Calculated properties

Compound; Method; Remark; Result
P6322 Ni3N(0001) on P63/mmc BN(0001); r²SCAN+rVV10 with HSE06 band edges; this method failed a lab check: a barrier's change between two metals on one substrate; "n-type barrier height 3.16 eV; p-type barrier height 2.35 eV"
tetragonal Hf5Te4(110)/rhombohedral MgPdF6(11-20) interface; r²SCAN+rVV10 with HSE06 band edges; this method failed a lab check: a barrier's change between two metals on one substrate; "n-type barrier height 0.759 eV; p-type barrier height 3.48 eV"
Fm-3m Au(111) on R-3m RbNdS2(10-14); r²SCAN+rVV10 with HSE06 band edges; "this method failed a lab check: a barrier's change between two metals on one substrate; 4f levels left out"; "n-type barrier height 1.44 eV; p-type barrier height 1.64 eV"
IrO2(110)–arsenene monolayer interface; r²SCAN+rVV10 with HSE06 band edges; "the sheet didn't stay whole; this method failed a lab check: a barrier's change between two contacts, against spectra"; "n-type barrier height 0.603 eV; p-type barrier height 1.50 eV"
Pb(111) coating on ZrO2(110) (polar orthorhombic hafnia structure); r²SCAN+rVV10 with HSE06 band edges; -; n-type barrier height 2.04 eV
cubic Ir(100)/tetragonal InGaP2(112) [zincblende (110)] interface; r²SCAN+rVV10 with HSE06 band edges; this method failed a lab check: a barrier's change between two metals on one substrate; "n-type barrier height 0.490 eV; p-type barrier height 1.29 eV"
P4/nmm PaAs2(001) on P21/c Ag2SiS3(001); r²SCAN+rVV10 with HSE06 band edges; this method failed a lab check: a barrier's change between two metals on one substrate; "n-type barrier height 0.835 eV; p-type barrier height 1.67 eV"
hexagonal Mg(0001)/hexagonal BeO(0001)A interface; r²SCAN+rVV10 with HSE06 band edges; this method failed a lab check: a barrier's change between two metals on one substrate; "n-type barrier height 4.57 eV; p-type barrier height 5.02 eV"
In2AsP(001) with a Ru overlayer; r²SCAN with HSE06 band edges; "this method failed a lab check: a barrier's change between two contacts on one III–V crystal; this method failed a lab check: a barrier's change between two nitrides or other such compounds on Si or Ge"; "n-type barrier height 0.00711 eV; p-type barrier height 0.744 eV"
tetragonal NbTe4(111)/rhombohedral MoS2(0001) interface; r²SCAN+rVV10 with HSE06 band edges; this method failed a lab check: a barrier's change between two metals on one substrate; "n-type barrier height 0.449 eV; p-type barrier height 0.961 eV"
cubic ScSb(100)/cubic SrO(100) interface; r²SCAN+rVV10 with HSE06 band edges; this method failed a lab check: a barrier's change between two metals on one substrate; "n-type barrier height 2.14 eV; p-type barrier height 2.64 eV"
tetragonal MnIr(110)/trigonal La2O3(01-11) interface; r²SCAN+rVV10 with HSE06 band edges; this method failed a lab check: a barrier's change between two metals on one substrate; "n-type barrier height 2.45 eV; p-type barrier height 2.83 eV"
orthorhombic LaRh(010)/cubic KMgF3(100) interface; r²SCAN+rVV10 with HSE06 band edges; this method failed a lab check: a barrier's change between two metals on one substrate; "n-type barrier height 2.70 eV; p-type barrier height 7.09 eV"
AlSb(110) with a Sb overlayer; r²SCAN with HSE06 band edges; "this method failed a lab check: a barrier's change between two contacts on one III–V crystal; this method failed a lab check: a barrier's change between two nitrides or other such compounds on Si or Ge"; "n-type barrier height 0.910 eV; p-type barrier height 0.661 eV"
ErAs on InP(001); r²SCAN with HSE06 band edges; "this method failed a lab check: a barrier's change between two contacts on one III–V crystal; this method failed a lab check: a barrier's change between two nitrides or other such compounds on Si or Ge; 4f levels left out"; "n-type barrier height -0.297 eV; p-type barrier height 1.63 eV"
Bi(0001)–ZrSe2 monolayer interface; r²SCAN+rVV10 with HSE06 band edges; this method failed a lab check: a barrier's change between two contacts, against spectra; "n-type barrier height 0.201 eV; p-type barrier height 0.842 eV"
cubic LaTe(100)/tetragonal Cu2ZnGeSe4(001) interface; r²SCAN+rVV10 with HSE06 band edges; this method failed a lab check: a barrier's change between two metals on one substrate; "n-type barrier height 0.314 eV; p-type barrier height 0.481 eV"
Pd(111) coating on Ti-ended PbTiO3(100) (tetragonal perovskite structure); r²SCAN+rVV10 with HSE06 band edges; -; n-type barrier height 1.32 eV
Fm-3m Co2FeSi(110) on F-43m SiGe(110); r²SCAN+rVV10 with HSE06 band edges; this method failed a lab check: a barrier's change between two metals on one substrate; "n-type barrier height 0.165 eV; p-type barrier height 0.843 eV"
GaSb(001) with a NiGe overlayer; r²SCAN with HSE06 band edges; "this method failed a lab check: a barrier's change between two contacts on one III–V crystal; this method failed a lab check: a barrier's change between two nitrides or other such compounds on Si or Ge"; "n-type barrier height 0.314 eV; p-type barrier height 0.223 eV"
Ru(10-10)–ZrSe3 monolayer interface; r²SCAN+rVV10 with HSE06 band edges; "the sheet didn't stay whole; this method failed a lab check: a barrier's change between two contacts, against spectra"; "n-type barrier height 0.251 eV; p-type barrier height 0.973 eV"
Fm-3m Cu(100) on P-43m Cu3NbS4(100), fit 2; r²SCAN+rVV10 with HSE06 band edges; this method failed a lab check: a barrier's change between two metals on one substrate; "n-type barrier height 0.663 eV; p-type barrier height 1.92 eV"
cubic Ba3SnO(110)/β-Li3Sb(110) interface; r²SCAN+rVV10 with HSE06 band edges; this method failed a lab check: a barrier's change between two metals on one substrate; "n-type barrier height 0.0439 eV; p-type barrier height 0.985 eV"
cubic HfN(100)/tetragonal Cs2HgO2(001) interface; r²SCAN+rVV10 with HSE06 band edges; this method failed a lab check: a barrier's change between two metals on one substrate; "n-type barrier height 2.72 eV; p-type barrier height 0.685 eV"